According to r2SCAN+rVV10, one Ga atom on defect-free freestanding single-layer 1T-SnS<sub>2</sub> (remark: not checked against measurements; a trap on the path costs more to leave) has a barrier to cross the sheet from its landing position of 3.00 eV.
At the r2SCAN+rVV10 level, one indium atom on an unsupported, defect-free monolayer of InSe (remark: not checked against measurements) shows a barrier to cross the sheet from its landing position of 1.82 eV.
According to HSE06+rVV10 on r2SCAN+rVV10 geometries, one V atom on a free-standing octahedral (1T) HfS<sub>2</sub> monolayer missing one S atom from its upper face (remark: not checked against measurements; assumes that the spin changes freely) has a penetration barrier from above, relative to the landing site of 2.19 eV and an E<sub>a</sub> for penetration of the sheet from below, from the landing site of 2.22 eV.
At the RPBE on r2SCAN+rVV10 geometries level, Hf adatom on free-standing h-BN monolayer containing a four-atom nanopore (one N and its three nearest neighbours) with one H attached to each of its 6 rim atoms (remark: not checked against measurements; a trap on the path costs more to leave) shows a barrier to cross the sheet from its landing position of 1.33 eV.
According to r2SCAN+rVV10, single Ca atom on S-deficient freestanding monolayer 1H-WS<sub>2</sub>, one S atom removed from the top surface (remark: not checked against measurements; assumes that the spin changes freely) has a penetration barrier from above, relative to the landing site of 8.76 eV and an E<sub>a</sub> for penetration of the sheet from below, from the landing site of 7.33 eV.
According to rev-vdW-DF2 on r2SCAN+rVV10 geometries, one lithium atom on an unsupported hexagonal BN monolayer with a 21.8° tilt boundary of five- and seven-membered rings, with B-B bonds (remark: not checked against measurements) has a penetration barrier from above, relative to the landing site of 2.62 eV and an E<sub>a</sub> for penetration of the sheet from below, from the landing site of 2.35 eV.
According to HSE06+rVV10 on r2SCAN+rVV10 geometries, isolated Rh atom on substrate-free 1H-WS<sub>2</sub> single layer with a same-side S vacancy pair on nearest-neighbour sites of the upper face (remark: not checked against measurements) has a penetration barrier from above, relative to the landing site of 3.95 eV and an E<sub>a</sub> for penetration of the sheet from below, from the landing site of 1.88 eV.
At the RPBE on r2SCAN+rVV10 geometries level, one lithium atom on an unsupported, defect-free monolayer of GaS (remark: not checked against measurements) shows a barrier to cross the sheet from its landing position of 1.17 eV.
According to rev-vdW-DF2 on r2SCAN+rVV10 geometries, single Ta atom on freestanding 1H-WSe<sub>2</sub> monolayer with an Se divacancy formed by removing the top and bottom Se atoms of one column (remark: not checked against measurements; leaving the opening costs more) has a barrier to cross the sheet from its landing position of 2.29 eV.
At the HSE06+rVV10 on r2SCAN+rVV10 geometries level, one indium atom on free-standing graphene with a double vacancy whose 4 edge atoms are replaced by nitrogen (remark: not checked against measurements; leaving the opening costs more) shows a barrier to cross the sheet from its landing position of 1.01 eV.
According to RPBE on r2SCAN+rVV10 geometries, single Mo atom on freestanding 1H-WS<sub>2</sub> monolayer with an S divacancy formed by removing the top and bottom S atoms of one column (remark: not checked against measurements; assumes that the spin changes freely) has a barrier to cross the sheet from its landing position of 3.55 eV.
According to RPBE on r2SCAN+rVV10 geometries, single Fe atom on freestanding 1H-MoS<sub>2</sub> monolayer with an S divacancy formed by removing the top and bottom S atoms of one column (remark: not checked against measurements) has a barrier to cross the sheet from its landing position of 2.55 eV.
According to HSE06+rVV10 on r2SCAN+rVV10 geometries, free-standing h-BN monolayer with one B vacancy and one Cr adatom, at 4% biaxial tensile strain (remark: not checked against measurements; leaving the opening costs more) has a barrier to cross the sheet from its landing position of 0.64 eV.
According to rev-vdW-DF2 on r2SCAN+rVV10 geometries, single Zr atom on freestanding 1H-MoSe<sub>2</sub> monolayer with an Se divacancy formed by removing the top and bottom Se atoms of one column (remark: not checked against measurements; leaving the opening costs more) has a barrier to cross the sheet from its landing position of 2.30 eV.
At the rev-vdW-DF2 level, single Sc atom on S-deficient freestanding monolayer 1H-TaS<sub>2</sub>, one S atom removed from the top surface (remark: not checked against measurements) shows a penetration barrier from above, relative to the landing site of 2.71 eV and an E<sub>a</sub> for penetration of the sheet from below, from the landing site of 2.74 eV.
At the rev-vdW-DF2 level, one Bi atom on free-standing monolayer 1H-TaS2 with one S vacancy in the upper face (remark: not checked against measurements) shows a penetration barrier from above, relative to the landing site of 4.93 eV and an E<sub>a</sub> for penetration of the sheet from below, from the landing site of 3.76 eV.
At the HSE06+rVV10 on r2SCAN+rVV10 geometries level, one Y atom on free-standing graphene with a four-atom hole (one C and its three neighbours) (remark: not checked against measurements; a trap on the path costs more to leave; leaving the opening costs more) shows a barrier to cross the sheet from its landing position of 0.20 eV.
At the r2SCAN+rVV10 level, one Mg adatom on a free-standing one-layer h-BN sheet with a single B vacancy whose 3 rim atoms are O in place of the host atoms (remark: not checked against measurements) shows a barrier to cross the sheet from its landing position of 2.62 eV.
According to rev-vdW-DF2 on r2SCAN+rVV10 geometries, one Sn atom on free-standing monolayer InSe with one Se vacancy in the upper face (remark: not checked against measurements; a trap on the path costs more to leave; assumes that the spin changes freely) has a penetration barrier from above, relative to the landing site of 1.75 eV and an E<sub>a</sub> for penetration of the sheet from below, from the landing site of 1.89 eV.
At the rev-vdW-DF2 level, individual Rh atom on a free-standing 1H-TaS<sub>2</sub> membrane with a single-atom Ta vacancy (remark: not checked against measurements; a trap on the path costs more to leave; leaving the opening costs more) shows a barrier to cross the sheet from its landing position of 0.02 eV.
At the RPBE on r2SCAN+rVV10 geometries level, individual Na atom on free-standing graphene with a pore-6 defect (six atoms of one ring removed), its 6 edge atoms each decorated with a single F (remark: not checked against measurements; leaving the opening costs more) shows a barrier to cross the sheet from its landing position of 0.38 eV.
At the r2SCAN+rVV10 level, K adatom on free-standing graphene with a hexavacancy (one six-membered ring missing) whose 6 rim atoms are replaced by O (remark: not checked against measurements; the atom falls into the opening, which then holds it; leaving the opening costs more) shows a barrier to cross the sheet from its landing position of 0.00 eV.
At the r2SCAN+rVV10 level, single Fe atom on freestanding 1H-MoTe<sub>2</sub> monolayer with an Te divacancy formed by removing the top and bottom Te atoms of one column (remark: not checked against measurements; leaving the opening costs more) shows a barrier to cross the sheet from its landing position of 0.80 eV.
At the r2SCAN+rVV10 level, one Rh atom on free-standing monolayer 1H-MoSe2 with one Se vacancy in the upper face (remark: not checked against measurements) shows a penetration barrier from above, relative to the landing site of 3.29 eV and an E<sub>a</sub> for penetration of the sheet from below, from the landing site of 1.21 eV.